Compound  Symmetry  Case  Theory  Remark  Result
Sn2Ge2SSe3  Pm, No. 6  -  rVV10  -  softest optical mode frequency at q = 0 (negative if unstable) 26.60 1/cm
Mg2ZrO4  C2/m  -  SevenNet-0 (machine-learned potential)  -  softest optical mode frequency at q = 0 (negative if unstable) 127.9 1/cm
NbV3Ni2  Fmm2  -  DFT (r2SCAN)  -  softest optical mode frequency at q = 0 (negative if unstable) 136.6 1/cm
Rb2YH5  I4mm, No. 107  -  hybrid DFT (HSE06)  -  softest optical mode frequency at q = 0 (negative if unstable) -126.3 1/cm
Sr4PtPd  C2/m, No. 12  in the Ba4PtPd lattice  DFT-PBEsol  -  softest optical mode frequency at q = 0 (negative if unstable) 41.28 1/cm
Cs2CdCl2Br2  I4/mmm, No. 139  -  DFT-PBEsol  -  softest optical mode frequency at q = 0 (negative if unstable) 38.50 1/cm; average high-frequency dielectric constant 3.209; n∞ (orientational average) 1.791; ne − no -0.004
WPtCu  P4/nmm, No. 129  ε_biax = -2% in the (110) plane  DFT-PBEsol  -  softest optical mode frequency at q = 0 (negative if unstable) 55.32 1/cm
KTlGe2Br6  R3, No. 146  -  MACE-MPA-0 (machine-learned potential)  -  softest optical mode frequency at q = 0 (negative if unstable) 30.89 1/cm
CdHg3STe3  Amm2, No. 38  -  AM05  -  softest optical mode frequency at q = 0 (negative if unstable) 13.82 1/cm
BaNi2As2  P-3m1, No. 164  -  hybrid DFT (HSE06)  -  softest optical mode frequency at q = 0 (negative if unstable) 91.92 1/cm
Cu2Si  Immm, No. 71  -  DFT-PBEsol  -  softest optical mode frequency at q = 0 (negative if unstable) 148.2 1/cm; electron-phonon coupling strength λ 0.416; conduction-electron mean free path at 300 K 11.43 nm
AgCuAl2O4  P-6m2  -1.2% biaxial strain in the (0001) plane  DFT (r2SCAN)  -  softest optical mode frequency at q = 0 (negative if unstable) 63.55 1/cm; average high-frequency dielectric constant 5.363; n∞ (orientational average) 2.316; ne − no -0.219
MgCuAs  P63/mmc  -  vdW-DF3-opt1  -  softest optical mode frequency at q = 0 (negative if unstable) -89.33 1/cm
PbGe2Si5  Cm, No. 8  in the Sn2PbSi5 lattice  PET-MAD-S 1.6 (machine-learned potential)  -  softest optical mode frequency at q = 0 (negative if unstable) 64.92 1/cm
TiPdCuIn  F-43m, No. 216  -  DFT (r2SCAN)  -  softest optical mode frequency at q = 0 (negative if unstable) 113.4 1/cm
Rb2PdTe2  Immm, No. 71  -  DFT-PBEsol  -  softest optical mode frequency at q = 0 (negative if unstable) 42.96 1/cm; lattice thermal conductivity (κxx + κyy + κzz)/3 at 300 K 1.299 W/m·K; mean phonon thermal conductivity κph at 300 K, excluding phonon-isotope scattering 1.308 W/m·K
LaHBr2  R3m, No. 160  -  PET-MAD-S 1.6+D3(BJ) (machine-learned potential)  -  softest optical mode frequency at q = 0 (negative if unstable) 90.73 1/cm
Mg2Cd2HgSe5  Imm2, No. 44  -  DFT-PBEsol  -  softest optical mode frequency at q = 0 (negative if unstable) 24.71 1/cm
α′-Ag3In  Pm-3m, No. 221  +0.5% [111] uniaxial strain  HISS  doubtful: the k-mesh, or the interpolation on it, may be too coarse  softest optical mode frequency at q = 0 (negative if unstable) 93.96 1/cm
L12 Pt3Ga  -  -  BEEF-vdW  -  softest optical mode frequency at q = 0 (negative if unstable) 83.12 1/cm
Ca2HgP2  I4/mmm, No. 139  -  BLYP  -  softest optical mode frequency at q = 0 (negative if unstable) 52.77 1/cm
Hf3TiSe5Te3  P3m1, No. 156  -  rVV10  -  softest optical mode frequency at q = 0 (negative if unstable) 14.40 1/cm
HgAl2  Fm-3m, No. 225  in the AuAl2 lattice  SOGGA  -  softest optical mode frequency at q = 0 (negative if unstable) 254.5 1/cm
Y4Au3Li  P4/mmm  -  PET-OMat-S (machine-learned potential)  -  softest optical mode frequency at q = 0 (negative if unstable) 34.80 1/cm
PtSn  P6_3/mmc, No. 194  in the TiSn lattice  hybrid DFT (HSE06)  -  softest optical mode frequency at q = 0 (negative if unstable) 44.35 1/cm
Hf3TiRh2  P4mm, No. 99  -  PET-OMAD-S (machine-learned potential)  -  softest optical mode frequency at q = 0 (negative if unstable) 63.95 1/cm
Cu2SiS3  Cmc2_1, No. 36  ε_biax = +1.5% in the (010) plane  DFT-PBEsol  -  softest optical mode frequency at q = 0 (negative if unstable) 69.82 1/cm; average high-frequency dielectric constant 9.265; n∞ (orientational average) 3.044
Pt4InGa3Ge4  P-43m  -  DFT-PBEsol  -  softest optical mode frequency at q = 0 (negative if unstable) 68.94 1/cm
TaS  R-3m, No. 166  -  DFT (r2SCAN)  -  softest optical mode frequency at q = 0 (negative if unstable) 89.65 1/cm
HfZrB2  Amm2  -  PET-OMAD-S (machine-learned potential)  -  softest optical mode frequency at q = 0 (negative if unstable) 178.6 1/cm
TiFeO3  Amm2  -  DFT (r2SCAN)  doubtful: the run may have ended in a false, metastable or unconverged electronic or spin state  softest optical mode frequency at q = 0 (negative if unstable) 102.6 1/cm
LuScAu2O6  P2/m, No. 10  ε_biax = +4.5% in the (100) plane  PET-MAD-S 1.6 (machine-learned potential)  -  softest optical mode frequency at q = 0 (negative if unstable) 38.79 1/cm